Calculated properties

LDA gives WReS2Se2 (P-6m2) an electronic DOS in a window of about ±0.2 eV centered on the Fermi energy of 0.372 states/eV per atom.
AM05+SOC predicts that AuCuSn2 (P-3m1) (+1.2% uniaxial strain along [0001]) has an electronic DOS in a window of about ±0.2 eV centered on the Fermi energy of 0.323 states/eV per atom and an average vF of 11.18 10⁵ m/s.
LDA gives hcp platinum (remark: doubtful) an electronic DOS in a window of about ±0.2 eV centered on the Fermi energy of 1.867 states/eV per atom.
r2SCAN+rVV10 gives ordered Hf₀.₅Ti₀.₅Si (#65) an electronic DOS in a window of about ±0.2 eV centered on the Fermi energy of 0.497 states/eV per atom.
PBE predicts that H₂TaNbSe₆ (#146) has an electronic DOS in a window of about ±0.2 eV centered on the Fermi energy of 0.301 states/eV per atom.
PBE+SOC predicts that ordered NiS₀.₅Se₀.₅ (#187) (at 4.5 GPa) has an electronic DOS in a window of about ±0.2 eV centered on the Fermi energy of 0.600 states/eV per atom and an average vF of 3.825 10⁵ m/s.
rSCAN gives ScGe2InTe5 (P3m1) (at 4 GPa) an electronic DOS in a window of about ±0.2 eV centered on the Fermi energy of 0.371 states/eV per atom.
PBE gives kappa-Fe₃AlC (#221) an electronic DOS in a window of about ±0.2 eV centered on the Fermi energy of 0.919 states/eV per atom, a spin polarization ratio near the Fermi energy of -58.15 % and a max. atomic spin moment ms of 1.075 μ_B.
WC gives Ti₂SiN (#166) an electronic DOS in a window of about ±0.2 eV centered on the Fermi energy of 0.661 states/eV per atom and an average vF of 4.053 10⁵ m/s.
rSCAN predicts that PdCo3 (R-3m) has an electronic DOS in a window of about ±0.2 eV centered on the Fermi energy of 0.927 states/eV per atom, an average vF of 3.313 10⁵ m/s, a spin polarization ratio near the Fermi energy of -70.44 % and a max. atomic spin moment ms of 2.003 μ_B.
PBEsol predicts that PdNi3 (Cmmm) (-3.6% biaxial strain in the (100) plane) has an electronic DOS in a window of about ±0.2 eV centered on the Fermi energy of 1.569 states/eV per atom, a spin polarization ratio near the Fermi energy of -74.71 %, a max. atomic spin moment ms of 0.707 μ_B, an energy difference ΔE with respect to the unstrained lattice of 37.00 meV per atom and an average of the two in-plane principal stresses (tension taken as positive) of -13.94 GPa.
revPBE predicts that sodium disulfide (#216) has an electronic DOS in a window of about ±0.2 eV centered on the Fermi energy of 3.063 states/eV per atom and an average vF of 1.133 10⁵ m/s.
r2SCAN gives RuNiCu (#42) an electronic DOS in a window of about ±0.2 eV centered on the Fermi energy of 1.359 states/eV per atom and an average vF of 2.746 10⁵ m/s.
LDA predicts that L12 Ag3Au (Pm-3m) has an electronic DOS in a window of about ±0.2 eV centered on the Fermi energy of 0.256 states/eV per atom, an average vF of 10.82 10⁵ m/s, a Voigt–Reuss–Hill shear modulus of 38.70 GPa, a Hill-averaged Young's modulus of 107.0 GPa, an elastic stiffness constant C11 of 180.7 GPa and an elastic stiffness constant C12 of 138.2 GPa.
WC predicts that body-centered cubic niobium has an electronic DOS in a window of about ±0.2 eV centered on the Fermi energy of 1.480 states/eV per atom and an average vF of 5.737 10⁵ m/s.
rev-vdW-DF2 gives a two-dimensional (2D) nanosheet of TiZrPTe₂ an electronic DOS in a window of about ±0.2 eV centered on the Fermi energy of 0.437 states/eV per atom.